* NiCoO2 (R-3m, #166), +1.2% biaxial strain in the (0001) plane: HSE volume 10 Å³ per atom
* CaCdZn5Se7 (R3m): GGA-PBEsol volume 25 Å³ per atom
* CsScTe2 (R-3m, #166): SevenNet-l3i5 (machine-learned potential) volume 37 Å³ per atom
* Sn4SSeTe2 (R3m), +2.4% biaxial strain in the (11-20) plane: GGA-PBEsol volume 29 Å³ per atom
* ordered Si0.5Ge0.25Sn0.25 (Cm, #8), -1.5% uniaxial strain along [010]: BEEF-vdW volume 26 Å³ per atom
* AlBN2 (Pm): r2SCAN+rVV10 volume 9 Å³ per atom
* ZrAuZn4 (P6/mmm, #191): PET-OMAD-S (machine-learned potential) volume 16 Å³ per atom
* CsLiZnS2 (C2/c, #15): GGA-PBEsol volume 23 Å³ per atom
* ordered Hg0.75Zn0.25Te (Amm2, #38): r²SCAN volume 34 Å³ per atom
* BaPdCuGa (R3m, #160): r²SCAN volume 23 Å³ per atom
* ordered Cs0.5Rb0.5BiS2 (C2, #5): AM05 volume 36 Å³ per atom
* Sr2TlInBrCl5 (P1): GGA-PBEsol volume 33 Å³ per atom
* ordered Hf1.5Ti0.5AlC (P3m1, #156): GGA-PBEsol volume 16 Å³ per atom
* TiNiCuAl (F-43m, #216): PET-OMAD-S (machine-learned potential) volume 13 Å³ per atom
* Sn5GeSi4C2 (Cm), -2% biaxial strain in the (001) plane: r²SCAN volume 21 Å³ per atom
* LuIn3C6N12 (R3, #146): GGA-PBEsol volume 14 Å³ per atom